Within HSE06, La2Au6Al in P-3m1 is found to have a Voigt–Reuss–Hill shear modulus of 22.27 GPa, a Hill-averaged Young's modulus of 61.91 GPa, an elastic stiffness coefficient c11 of 116.7 GPa, an elastic stiffness coefficient c12 of 68.28 GPa, an elastic stiffness coefficient c13 of 89.94 GPa and an elastic stiffness coefficient c33 of 128.1 GPa. Within PBEsol, HgInPS in R3m (fixed HgInPSe cell) is found to have a Voigt–Reuss–Hill shear modulus of 24.62 GPa, a Hill-averaged Young's modulus of 62.72 GPa, an elastic stiffness coefficient c11 of 80.84 GPa, an elastic stiffness coefficient c12 of 27.62 GPa, an elastic stiffness coefficient c13 of 24.95 GPa and an elastic stiffness coefficient c33 of 100.1 GPa.